Simulation summary

When Mg on Si's site next to N on C's site in 4H-SiC (P63mc) (4H polytype, charge +1, spin 1, on the hexagonal site of C and the quasi-cubic site of Si, about Cs symmetry, nucleus: Si with 4 C at 1.87 to 1.90 Å, 1.87 Å from the atom with the most spin, mean of 2 alike) is calculated with PBEsol on HSE06 geometries (remark: the isotropic part lacks core polarization), the ²⁹Si Fermi contact term is 6.79 MHz and the anisotropic ²⁹Si hyperfine constant b (A∥ = a + 2b) is -0.59 MHz.